Computed values

With PBEsol (partly with r2SCAN force constants) + T-matrix and Boltzmann transport, we obtain for Mn_i in 3C-carborundum (charge +2, 5 unpaired electrons, no free-carrier scattering, 1e20 defects/cm³) (remark: the same calculation in r2SCAN missed its lab check on dopants that give free carriers; the defect's scattering is probably a little low; leaves out scattering by the defect's spin or reorientation; may not be converged in the phonon mesh) a lattice thermal conductivity κL at 200 K of 310 W/mK, a lattice thermal conductivity κL at 400 K of 162 W/mK and a lattice thermal conductivity κL at 600 K of 115 W/mK.
Calculations on Cr_Al in wurtzite aluminium nitride in P63mc (charge -1, 4 unpaired electrons, no free-carrier scattering, 1e20 defects/cm³, averaged over directions) with r2SCAN + T-matrix and Boltzmann transport (remark: this method missed its lab check on dopants that give free carriers; the defect's scattering is probably a little low; leaves out scattering by the defect's spin or reorientation) yield a lattice thermal conductivity κL at 200 K of 188 W/mK, a lattice thermal conductivity κL at 400 K of 108 W/mK and a lattice thermal conductivity κL at 600 K of 78.3 W/mK.
With PBEsol (partly with r2SCAN force constants) + T-matrix and Boltzmann transport, we obtain for Pt_Ga in rhombohedral ZnInGaO4 (IGZO) in R3m (ordered model, neutral, 1 unpaired electron, 1e20 defects/cm³, averaged over directions) (remark: the same calculation in r2SCAN missed its lab check; leaves out scattering by the defect's spin or reorientation; the real, disordered material conducts heat much less well) a lattice thermal conductivity κL at 200 K of 21.9 W/mK, a lattice thermal conductivity κL at 400 K of 11.2 W/mK and a lattice thermal conductivity κL at 600 K of 7.73 W/mK.
Calculations on Co_i in cubic boron monophosphide (charge +1, 2 unpaired electrons, no free-carrier scattering, 1e20 defects/cm³) with r2SCAN + T-matrix and Boltzmann transport (remark: this method missed its lab check on dopants that give free carriers; leaves out scattering by the defect's spin or reorientation) yield a lattice thermal conductivity κL at 200 K of 282 W/mK, a lattice thermal conductivity κL at 400 K of 135 W/mK and a lattice thermal conductivity κL at 600 K of 95.6 W/mK.